r2SCAN gives the (130) surface plane of CrB [#63] an electron work function of 4.99 eV. In experiments on CrB (Cmcm), the work function is 3.03 eV (298 K).
r2SCAN predicts that the (011̄1) surface plane of W₂Al [#164] has an electron work function of 4.70 eV.
r2SCAN predicts that the (211) surface plane of Ti₆CN₂ [#136] has an electron work function of 3.41 eV.
r2SCAN predicts that the (0001) surface of Zr4GaC2 [P63/mmc] has an electron work function of 4.52 eV.
r2SCAN predicts that the (101̄) surface plane of LaN₂ [#15] has an electron work function of 1.98 eV.
r2SCAN gives the (310) surface of InSn4Bi [C2/m] an electron work function of 4.14 eV.
r2SCAN gives the (011) surface plane of NdSbSe [#62] an electron work function of 3.71 eV.
r2SCAN+rVV10 predicts that the (132) surface plane of Y₂Zn₅Si [#63] has an electron work function of 4.00 eV.
r2SCAN predicts that the (103) surface of Ca2Eu2In2N [I41/amd] has an electron work function of 2.82 eV.
r2SCAN+rVV10 predicts that the (213̄0) surface plane of MoTe [#176] has an electron work function of 5.10 eV.
r2SCAN predicts that the (321) surface plane of Cr3Si-type Mo₃Pt has an electron work function of 4.27 eV.
LDA predicts that the (201) surface plane of Th₅Pd₂ [#15] has an electron work function of 3.65 eV.
r2SCAN gives the (112) surface plane of Fe₃Co₄Ga [#123] an electron work function of 4.82 eV.
r2SCAN gives the (211) surface plane of Zr₃Si₂ [#127] an electron work function of 3.69 eV.
r2SCAN+rVV10 predicts that the (100) surface plane of Sc₃CoC₄ [#71] has an electron work function of 3.77 eV.
PBEsol gives the (1̄11) surface plane of Ni₇PdSi₈ [#2] (spin polarization neglected) an electron work function of 4.63 eV.